When Rh6PdCu in C2, no. 5 is calculated with HSE06 (remark: doubtful: it includes the strain energy of another functional's geometry), the E_rel (reference: C2/m ordering, 50% unlike pairs) is -2.195 meV/atom.